Simulation summary

With LAK, we obtain for Cu2NiRu in P4/mmm (remark: doubtful) a volume per atom of 13.0 Å^3/atom.
Calculations on Fe2CoNi in P-6m2 (+1% biaxial strain in the (11-20) plane) with PET-OMat-S (machine-learned potential) yield a volume per atom of 10.4 Å^3/atom.
With r2SCAN, we obtain for Al2NbRu4Ti in P4/mmm ((001) biaxial strain, ε = +1%) a volume per atom of 14.4 Å^3/atom.
With r2SCAN, we obtain for Ag2AlInTe4 in I-4 (+1.6% biaxial strain in the (001) plane) a volume per atom of 32.6 Å^3/atom.
Calculations on B7CCrV in Pm ((001) biaxial strain, ε = +2.25%) with PBEsol yield a volume per atom of 7.6 Å^3/atom.
With PBE, we obtain for AlGaIn2P4 in Pmm2 a volume per atom of 23.5 Å^3/atom.
With PBE+D3(BJ), we obtain for OSb4Se4Te in Cm ((100) biaxial strain, ε = -0.5%) a volume per atom of 26.2 Å^3/atom.
Calculations on Pt2SeTe3 in P1 with PBEsol yield a volume per atom of 23.2 Å^3/atom.
With SevenNet-0 (machine-learned potential), we obtain for Ti6SnSb in P-6m2 (at 7.5 GPa) a volume per atom of 16.8 Å^3/atom.
Calculations on Al8As7Sb in Pm (+1.2% uniaxial strain along [010]) with PBEsol yield a volume per atom of 23.8 Å^3/atom.
With PBEsol, we obtain for AgAuIn2Pd2 in P3m1 a volume per atom of 17.1 Å^3/atom.
With vdW-DF, we obtain for NiSnTe2 in R-3m a volume per atom of 27.0 Å^3/atom.